Calculated properties

crystal & space group & case & theory & remark & ideal shear strength (first peak of the true stress) [GPa] & engineering shear strain at the peak stress [%] & change in the ideal shear strength from the pure host's [%] \\
\hline
AlN & P63mc & ordered alloy with Si on 1 of 8 N sites, wurtzite structure, neutral Al8N7Si cell of symmetry P3m1, in shear on (10-10) along [-12-10], other stresses relaxed & r²SCAN & not checked against measurements; earlier instabilities weren't tested & 12.9 & 27.4 & -35.1 \\